{"compound": "monoclinic GaTe", "system": "fluorine dopant on a tellurium site (F_{Te}), Wyckoff position 4i (0.04, 0, 0.33)", "method": "r²SCAN+rVV10 with HSE06 band edges", "(+1/-1) thermodynamic transition level above the valence band edge [eV]": 0.62, "(+1/-1) thermodynamic transition level below the conduction band edge [eV]": 1.06, "(-1/-3) thermodynamic transition level above the valence band edge [eV]": 1.50, "(-1/-3) thermodynamic transition level below the conduction band edge [eV]": 0.18}
{"compound": "Na5Nd4Si4O16F", "space_group": "I-4, No. 82", "system": "hydrogen interstitial (H_{i})", "method": "r²SCAN with HSE06 band edges", "remark": "4f levels left out", "(+1/-1) thermodynamic transition level above the valence band edge [eV]": 4.16, "(+1/-1) thermodynamic transition level below the conduction band edge [eV]": 2.16}
{"compound": "h-BN", "space_group": "P63/mmc, No. 194", "system": "carbon–boron defect pair (C_{N}–B_{N})", "method": "HSE06", "(+1/0) thermodynamic transition level above the valence band edge [eV]": 1.93, "(+1/0) thermodynamic transition level below the conduction band edge [eV]": 3.63, "(0/-1) thermodynamic transition level above the valence band edge [eV]": 3.03, "(0/-1) thermodynamic transition level below the conduction band edge [eV]": 2.52, "(-1/-2) thermodynamic transition level above the valence band edge [eV]": 4.66, "(-1/-2) thermodynamic transition level below the conduction band edge [eV]": 0.90}
{"compound": "KCuS", "space_group": "Pnma, No. 62", "system": "zinc dopant on a copper site (Zn_{Cu})", "method": "HSE06", "(+1/0) thermodynamic transition level above the valence band edge [eV]": 2.09, "(+1/0) thermodynamic transition level below the conduction band edge [eV]": 0.85, "(0/-1) thermodynamic transition level above the valence band edge [eV]": 2.58, "(0/-1) thermodynamic transition level below the conduction band edge [eV]": 0.36}